GGA-PBE gives an atomically thin sheet of MoSSe (in-plane strain: +0.5%, biaxial) a frequency of the lowest Γ-point optical mode (negative values denote imaginary frequencies) of 199.2 1/cm.